First-principles data

Mg2CuInS4 (space group I-42m) / PET-MAD-S 1.6 (machine-learned potential) / incompressibility: 63 GPa
LaYCoNiSe6 (space group R3) / rSCAN / average volume per atom: 20.7 Å³ per atom
Ca2RhCuN (space group P4/mmm) / PET-OMat-S (machine-learned potential) (remark: without LO-TO splitting) / maximum zone-center phonon frequency (no LO-TO splitting): 782 cm^-1
CdBi4Sb4Se (space group R3m), on the lattice of CdIn4Sb4Se / HSE06 hybrid DFT / average DOS within approximately ±0.2 eV of the Fermi level: 0.451 states/eV per atom
Sn4S2TeSe (space group Pm) / HSE06 hybrid DFT / theoretical band gap: 0.82 eV
ordered ZnSe$_{0.5}$Te$_{0.5}$ (space group R3m, No. 160), under biaxial strain of +2% in the (0001) plane / r2SCAN meta-GGA / strain energy: 6.656 meV atom⁻¹ / average of the two in-plane principal stresses (tension taken as positive): 2.144 GPa
ordered Mg$_{0.4}$Cd$_{0.6}$Te (space group R3m, No. 160), under biaxial strain of -3% in the (10-10) plane / DFT (PBEsol) / min. optical phonon freq. at Γ (imag. as negative): 18.08 cm^-1
Sc2InYN4 (space group R-3m) / DFT (PBEsol) / incompressibility: 192 GPa
rubidium silver copper sulfide RbAg$_{2}$CuS$_{2}$ (space group I4/mmm, No. 139) / PBEsol+D3(BJ) / average volume per atom: 22.2 Å³ per atom
intermetallic MgIrZn (space group Imma, No. 74) / PET-OMat-S (machine-learned potential) / min. optical phonon freq. at Γ (imag. as negative): 47.77 cm^-1
Mg2Pt4Zn2B (space group I4/mmm) / vdW-DF2 / formation energy per atom: -0.55 eV/atom
AlInO$_{6}$SnSr (space group R3, No. 146) / DFT (PBEsol) / static relative permittivity: 12.5
intermetallic TiIrAl$_{5}$ (space group P4/mmm, No. 123) / HISS / G$_{H}$: 76.39 GPa / Hill-averaged Young's modulus: 192.6 GPa / single-crystal elastic constant C11: 255.2 GPa / single-crystal elastic constant C12: 64.18 GPa / single-crystal elastic constant C13: 78.76 GPa / single-crystal elastic constant C33: 254.2 GPa
Ge$_{2}$Pd$_{3}$Pt$_{3}$Si (space group P-6, No. 174) / HSE06 hybrid DFT (remark: doubtful: it includes the strain energy of another functional's geometry) / formation energy per atom: -0.75 eV/atom
Hg$_{3}$S$_{2}$Te$_{4}$Zn$_{3}$ (space group P3m1, No. 156) / Stillinger-Weber (force field) / min. optical phonon freq. at Γ (imag. as negative): 23.79 cm^-1
ordered CdSe$_{0.25}$Te$_{0.75}$ (space group P3m1, No. 156) / r2SCAN meta-GGA / formation energy per atom: -0.60 eV/atom